First-principles data

r2SCAN + spin-orbit coupling predicts that AlSbI₆ (space group C2/m) has a valence-band spin splitting of 0.00 meV, a valence-band spin-splitting constant of 0.00 eV Å, a CB spin splitting of 0.00 meV and a conduction-band spin-splitting coefficient α of 0.00 eV Å.
r2SCAN + spin-orbit coupling gives CaLa4Si3O13 (space group P63) a valence-band spin splitting of 0.00 meV and a CB spin splitting of 0.00 meV.
r2SCAN + spin-orbit coupling gives cadmium thorium molybdenum oxide (CdThMo₃O₁₂) (space group P6₃/m) a valence-band spin splitting of 0.00 meV, a valence-band spin-splitting constant of 0.00 eV Å, a CB spin splitting of 0.00 meV and a conduction-band spin-splitting coefficient α of 0.00 eV Å.
r2SCAN + spin-orbit coupling gives Li2C5O5·2H2O (space group C2/c) a valence-band spin splitting of 0.00 meV, a valence-band spin-splitting constant of 0.00 eV Å, a CB spin splitting of 0.00 meV and a conduction-band spin-splitting coefficient α of 0.00 eV Å.
r2SCAN + spin-orbit coupling predicts that K3Li2PtF9 (space group P-3m1) has a valence-band spin splitting of 0.00 meV, a valence-band spin-splitting constant of 0.00 eV Å, a CB spin splitting of 0.00 meV and a conduction-band spin-splitting coefficient α of 0.00 eV Å.
r2SCAN + spin-orbit coupling gives C₄H₅O₃F₃ (space group P1̄) a valence-band spin splitting of 0.00 meV, a valence-band spin-splitting constant of 0.00 eV Å, a CB spin splitting of 0.00 meV and a conduction-band spin-splitting coefficient α of 0.00 eV Å.
r2SCAN + spin-orbit coupling predicts that Lu₂O₅C (space group Cmcm) has a valence-band spin splitting of 0.00 meV, a valence-band spin-splitting constant of 0.00 eV Å, a CB spin splitting of 0.00 meV and a conduction-band spin-splitting coefficient α of 0.00 eV Å.
r2SCAN + spin-orbit coupling gives sodium calcium bismuth oxide (Na₃Ca₂BiO₆) (space group Fddd) a valence-band spin splitting of 0.00 meV, a valence-band spin-splitting constant of 0.00 eV Å, a CB spin splitting of 0.00 meV and a conduction-band spin-splitting coefficient α of 0.00 eV Å.
r2SCAN + spin-orbit coupling predicts that francium silver hafnium selenide (Fr₂Ag₂HfSe₄) (space group C222) has a valence-band spin splitting of 18 meV and a CB spin splitting of 0.00 meV.
r2SCAN + spin-orbit coupling predicts that sodium lanthanum tin selenide (NaLaSn₂Se₄) (space group P2/m) has a valence-band spin splitting of 0.00 meV, a valence-band spin-splitting constant of 0.00 eV Å, a CB spin splitting of 0.00 meV and a conduction-band spin-splitting coefficient α of 0.00 eV Å.
r2SCAN + spin-orbit coupling predicts that Nb₂YO₅N (space group P1) has a valence-band spin splitting of 0.00 meV and a CB spin splitting of 0.00 meV.
r2SCAN + spin-orbit coupling predicts that Na3Sr3GaP4 (space group P63mc) has a valence-band spin splitting of 0.00 meV and a CB spin splitting of 0.00 meV.
r2SCAN + spin-orbit coupling gives C₁₂H₈Br₂O₄S₂ (space group C2/c) a valence-band spin splitting of 0.00 meV, a valence-band spin-splitting constant of 0.00 eV Å, a CB spin splitting of 0.00 meV and a conduction-band spin-splitting coefficient α of 0.00 eV Å.
r2SCAN + spin-orbit coupling gives KSbCl₄ (space group C2/c) a valence-band spin splitting of 0.00 meV, a valence-band spin-splitting constant of 0.00 eV Å, a CB spin splitting of 0.00 meV and a conduction-band spin-splitting coefficient α of 0.00 eV Å.
r2SCAN + spin-orbit coupling gives K₂H₂S (space group I4/mmm) a valence-band spin splitting of 0.00 meV, a valence-band spin-splitting constant of 0.00 eV Å, a CB spin splitting of 0.00 meV and a conduction-band spin-splitting coefficient α of 0.00 eV Å.
r2SCAN + spin-orbit coupling predicts that CsSr4(BO3)3 (space group Ama2) has a valence-band spin splitting of 0.00 meV and a CB spin splitting of 0.00 meV.
r2SCAN + spin-orbit coupling gives Ga₂LiSbO₆ (space group C2/c) a valence-band spin splitting of 0.00 meV, a valence-band spin-splitting constant of 0.00 eV Å, a CB spin splitting of 0.00 meV and a conduction-band spin-splitting coefficient α of 0.00 eV Å.
r2SCAN + spin-orbit coupling predicts that TlLa(SO4)2 (space group R-3m) has a valence-band spin splitting of 0.00 meV, a valence-band spin-splitting constant of 0.00 eV Å, a CB spin splitting of 0.00 meV and a conduction-band spin-splitting coefficient α of 0.00 eV Å.
r2SCAN + spin-orbit coupling gives sodium lead mercury bromide (Na₂PbHgBr₆) (space group R3) a valence-band spin splitting of 17 meV, a valence-band spin-splitting constant of 0.20 eV Å, a CB spin splitting of 7 meV and a conduction-band spin-splitting coefficient α of 0.20 eV Å.
r2SCAN + spin-orbit coupling gives K3TlCe2S6 (space group C2/m) a valence-band spin splitting of 0.00 meV, a valence-band spin-splitting constant of 0.00 eV Å, a CB spin splitting of 0.00 meV and a conduction-band spin-splitting coefficient α of 0.00 eV Å.
r2SCAN + spin-orbit coupling predicts that KGeF₃ (space group P2₁/m) has a valence-band spin splitting of 0.00 meV, a valence-band spin-splitting constant of 0.00 eV Å, a CB spin splitting of 0.00 meV and a conduction-band spin-splitting coefficient α of 0.00 eV Å.
r2SCAN + spin-orbit coupling predicts that LiInI₄O₁₂ (space group P1̄) has a valence-band spin splitting of 0.00 meV, a valence-band spin-splitting constant of 0.00 eV Å, a CB spin splitting of 0.00 meV and a conduction-band spin-splitting coefficient α of 0.00 eV Å.
r2SCAN + spin-orbit coupling gives C₂₆H₃₈Ge₂N₄ (space group P1̄) a valence-band spin splitting of 0.00 meV, a valence-band spin-splitting constant of 0.00 eV Å, a CB spin splitting of 0.00 meV and a conduction-band spin-splitting coefficient α of 0.00 eV Å.
r2SCAN + spin-orbit coupling predicts that C₁₁H₉NO₄ (space group P1̄) has a valence-band spin splitting of 0.00 meV, a valence-band spin-splitting constant of 0.00 eV Å, a CB spin splitting of 0.00 meV and a conduction-band spin-splitting coefficient α of 0.00 eV Å.
r2SCAN + spin-orbit coupling gives C8H15Cl3N2O4 (space group P21) a valence-band spin splitting of 9 meV and a CB spin splitting of 8 meV.
r2SCAN + spin-orbit coupling predicts that Cs₅AgBi₂ intermetallic (space group R3̄m) has a valence-band spin splitting of 0.00 meV, a valence-band spin-splitting constant of 0.00 eV Å, a CB spin splitting of 0.00 meV and a conduction-band spin-splitting coefficient α of 0.00 eV Å.
r2SCAN + spin-orbit coupling gives K₂La(NO₃)₅·2H₂O (space group Fdd2) a valence-band spin splitting of 0.00 meV and a CB spin splitting of 1 meV.
r2SCAN + spin-orbit coupling gives radium lanthanum palladium oxide (RaLa₂PdO₅) (space group P4/mbm) a valence-band spin splitting of 0.00 meV, a valence-band spin-splitting constant of 0.00 eV Å, a CB spin splitting of 0.00 meV and a conduction-band spin-splitting coefficient α of 0.00 eV Å.
r2SCAN + spin-orbit coupling predicts that C₁₇H₁₄BrNO₄ (space group P1̄) has a valence-band spin splitting of 0.00 meV, a valence-band spin-splitting constant of 0.00 eV Å, a CB spin splitting of 0.00 meV and a conduction-band spin-splitting coefficient α of 0.00 eV Å.
r2SCAN + spin-orbit coupling predicts that Si (space group C2/m) has a valence-band spin splitting of 0.00 meV, a valence-band spin-splitting constant of 0.00 eV Å, a CB spin splitting of 0.00 meV and a conduction-band spin-splitting coefficient α of 0.00 eV Å.
r2SCAN + spin-orbit coupling gives barium tantalum niobium sulfide (BaTaNbS₆) (space group P3) a valence-band spin splitting of 0.00 meV, a valence-band spin-splitting constant of 0.06 eV Å, a CB spin splitting of 12 meV and a conduction-band spin-splitting coefficient α of 0.13 eV Å.
r2SCAN + spin-orbit coupling gives CaGeCl₄ (space group C2) a valence-band spin splitting of 3 meV, a CB spin splitting of 7 meV and a conduction-band spin-splitting coefficient α of 0.08 eV Å.